Simulation summary

We ran optPBE-vdW on Sn4NiPd2 (space group C2/m, #12) and found that its density of states within about 0.2 eV of the Fermi energy is 0.418 states/eV per atom.